Computed values

[r2SCAN meta-GGA] CoCu2Al3 [P3m1], (11-20) surface, slab thickness = 4.1 Å: mean density of states in a window of roughly ±0.2 eV centred on E_F = 0.376 states/eV per atom, spin polarization P close to the Fermi level = -6.28 %, max. atomic spin moment m_s = 1.732 μB
[HISS+SOC] In5As4Sb [Imm2], (100) surface, 8.7 Å film: ionization potential (IP) = 5.40 eV
[r²SCAN+SOC] Cu2ZnAlSe4 [I-42m], Cd substitutional on Al, 1 out of 4: substitution energy E_sub = 1.64 eV
[SevenNet-l3i5+D3(BJ) (machine-learned potential)] CaSb2F12 [C2]: bulk modulus = 14 GPa
[HSE06 hybrid DFT] YInO3 [Pnma], (001) surface, 5.5 Å film: EA = 3.39 eV
[r2SCAN meta-GGA] AcCN2F [P21/m], (010) surface, slab thickness = 10.3 Å: mean nearest-neighbour (NN) spacing = 1.709 Å, extent of the slab's atomic coordinates along the surface normal = 8.677 Å, shortest interatomic distance = 1.225 Å
[DFT (PBEsol)] NiAl3 [Pnma], Fe substitutional on Al (3-fold site), doped with 4.17% iron: mean density of states in a window of roughly ±0.4 eV centred on E_F = 0.368 states/eV per atom, spin polarization P close to the Fermi level = -9.81 %, total magnetic moment per cell = 1.589 μB, max. atomic spin moment m_s = 1.696 μB
[HSEsol] MgCu2Se2 [R-3m], (10-11) surface, slab thickness = 10.0 Å: ionization potential (IP) = 5.53 eV
[r2SCAN meta-GGA] LuSeO3Cl [Pnma], (010) surface, slab thickness = 10.2 Å: surface energy per unit area = 0.48 J m⁻²
[DFT-LDA] Li2UN2 [P-3m1], (10-11) surface, 10.5 Å film: net magnetic moment μ = 0.35 μ_B/atom
[HSEsol] Ni4CuIn [F-43m] (remark: not the ground state; doubtful): mean density of states in a window of roughly ±0.4 eV centred on E_F = 0.594 states/eV per atom
[DFT (PBEsol)] Mg3Cd2Zn3O8 [Cm], S substituting for O (site 4 of 8), 1 in 16: substitution energy E_sub = 3.24 eV
[DFT (PBEsol)] ordered Rb0.8K0.2I [Immm], neutral K self-interstitial, 30-atom supercell, elemental reference states: ΔE_f = 1.57 eV
[DFT (PBEsol)] PtFeO2 [R-3m], (11-20) surface, slab thickness = 6.9 Å (remark: doubtful): work function Φ = 4.48 eV
[DFT (PBEsol)] HfTi2O, (100) film, about 9 Å thick (on the ordered crystal's own axes), with Mo for the outermost Ti: mean nearest-neighbour (NN) spacing = 2.151 Å, height difference Δz between the highest and lowest atoms = 7.037 Å, d_NN between a substituted site and the rest of the film = 2.144 Å
[GAM] double perovskite Ba2LuBiO6, neutral Ba vacancy, 30-atom supercell, elemental reference states (remark: doubtful: it includes the strain energy of another functional's geometry): ΔE_f = 7.69 eV
[r2SCAN meta-GGA] Ti4Al3 [Cmmm]: lattice parameter a = 5.148 Å, lattice parameter b = 8.917 Å, c-axis lattice parameter = 4.932 Å
[DD-RSH-CAM] hexagonal Pm2O3, neutral O vacancy (4-fold site), 30-atom simulation cell (remark: 4f levels left out): calculated largest energy gap near the Fermi level = 3.795 eV, calculated E_gap (HOMO-LUMO) = 2.105 eV
[r2SCAN meta-GGA] Ca2Zn3In [Cm], Ga substitutional on In, 1 out of 4: substitution energy E_sub = -0.08 eV
[DFT-LDA] TiTe4 [P4/mcc]: mean density of states in a window of roughly ±0.4 eV centred on E_F = 0.318 states/eV per atom
[HLE16] Pd2GeO6 [C2/m]: hole effective mass (harmonic mean over directions) = 2.957 m_0
[PET-MAD-S 1.6 (machine-learned potential)] In2GaPSb2 [I-4m2]: bulk modulus = 51 GPa
[HSEsol] CsRbCaCl4, thin (100)-oriented layer, roughly 8 Å in thickness, outermost Ca sites occupied by Sr: calculated band gap = 5.77 eV
[DFT-LDA] ordered In0.5Al0.5I2 [P21/m], neutral In self-interstitial, 24-atom simulation cell: calculated largest energy gap near the Fermi level = 1.905 eV, calculated E_gap (HOMO-LUMO) = 0.000 eV
[PET-OMat-S (machine-learned potential)] ZrTiCu [P4/nmm]: bulk modulus = 104 GPa
[N12] YNiP [P63/mmc]: mean density of states in a window of roughly ±0.4 eV centred on E_F = 0.489 states/eV per atom
[r²SCAN+rVV10] Ag4Al7 [P1], neutral N at an interstitial site, 33-atom simulation cell: mean density of states in a window of roughly ±0.4 eV centred on E_F = 0.290 states/eV per atom
[SG4] Pt3S2Se2Te2 [Cm], (010) surface, 3.8 Å film: ionization potential (IP) = 5.09 eV
[DFT-LDA] Fe3Al [P63/mmc], (10-11) surface, slab thickness = 9.0 Å: calculated band gap = 0.00 eV; vs expt.: bulk Fe3Al (Fm-3m): band gap 0 eV (metallic, no gap)
[GFN1-xTB (tight binding)] GeC7 [Cm]: hole effective mass (harmonic mean over directions) = 0.869 m_0, ΔH_mix from the P63/mmc end members Ge and C = 926.7 meV per atom
[HSE06 hybrid DFT] YSc4InN6 [P-3m1], neutral H interstitial, 36-atom cell: calculated largest energy gap near the Fermi level = 1.163 eV, calculated E_gap (HOMO-LUMO) = 0.000 eV
[DFT (PBEsol)] B19 VPt [Pmma], (001) surface, 19.0 Å film: mean density of states in a window of roughly ±0.2 eV centred on E_F = 1.093 states/eV per atom